{"compound": "Al2NP", "space_group": "P3m1", "system": "(11-20) surface, 10.5 Å film", "method": "PBE", "surface energy γ [J m-2]": 0.17}
{"compound": "AgCuNiSn", "space_group": "Pmn2_1", "system": "(100) face, thickness t = 8.7 Å", "method": "SevenNet-l3i5 (machine-learned potential)", "surface energy γ [J m-2]": 0.97}
{"compound": "ordered TiSi0.5Ge0.5", "space_group": "C2/m", "system": "(100) face, thickness t = 8.7 Å", "method": "PBEsol", "surface energy γ [J m-2]": 1.26}
{"compound": "D022 VAl3", "system": "(100) face, thickness t = 7.5 Å", "method": "LDA", "remark": "doubtful: it includes the strain energy of another functional's geometry", "surface energy γ [J m-2]": 2.16}
{"compound": "fluorite-type LuH2", "system": "(111) face, thickness t = 14.5 Å", "method": "revPBE+D3(BJ)", "remark": "doubtful: it includes the strain energy of another functional's geometry", "surface energy γ [J m-2]": 1.32}
{"compound": "KHgAs", "space_group": "P6_3/mmc", "system": "(11-20) face, thickness t = 9.0 Å", "method": "PET-MAD-S 1.6 (machine-learned potential)", "surface energy γ [J m-2]": 0.36}
{"compound": "In2AlPSb2", "space_group": "Imm2", "system": "(010) surface, 4.4 Å film", "method": "PBEsol", "surface energy γ [J m-2]": 0.48}
{"compound": "orthorhombic LaScO3", "system": "(001) face, thickness t = 11.3 Å", "method": "WC", "remark": "doubtful: it includes the strain energy of another functional's geometry", "surface energy γ [J m-2]": 1.31}
{"compound": "W2MoSi6", "space_group": "C222", "system": "(001) face, thickness t = 6.6 Å", "method": "MACE-MPA-0 (machine-learned potential)", "surface energy γ [J m-2]": 1.79}
{"compound": "PdNi4", "space_group": "R-3m", "system": "(10-11) face, thickness t = 4.5 Å", "method": "r2SCAN", "remark": "doubtful: it includes the strain energy of another functional's geometry", "surface energy γ [J m-2]": 2.12}
{"compound": "InGaO3", "space_group": "R-3", "system": "(0001) face, thickness t = 9.4 Å", "method": "PET-OMAD-S (machine-learned potential)", "surface energy γ [J m-2]": 1.14}
{"compound": "fluorite-type CoSi2", "space_group": "Fm-3m", "system": "(110) face, thickness t = 3.8 Å", "method": "r2SCAN", "remark": "doubtful: it includes the strain energy of another functional's geometry", "surface energy γ [J m-2]": 1.81}